First-principles data

According to DFT (r2SCAN), pyrochlore yttrium hafnate (No. 227) has a strain ε of the best symmetry-retaining coincidence lattice with 4H-SiC(0001) of 16.8 %, a MCIA on 4H-SiC(0001) (mismatch ≤ 2%) of 164 Å², a misfit strain for the best simple symmetry-preserving match to 4H-SiC(0001) of 16.8 % and an epitaxial strain on 4H-SiC(0001) at the optimal simple lattice match of 16.8 %.

According to r2SCAN+rVV10, a trigonal neodymium oxysulfide (01-11)/cubic silicon(100) junction has a shortest film–substrate distance of 1.71 angstrom and an interface dipole barrier of -2.06 eV.

According to DFT (r2SCAN), Ba2HgIn3 (Cm) has an E_form of -0.63 eV/atom.

At the HSE06 + SOC level, the interface of germanium with In0.125Ga0.875As (substrate: Ge(110)) shows a band offset VBM(Ge) − VBM(In0.125Ga0.875As) of 0.498 eV, a theoretical energy gap of Ge of 0.716 eV and a theoretical energy gap of In0.125Ga0.875As of 1.11 eV.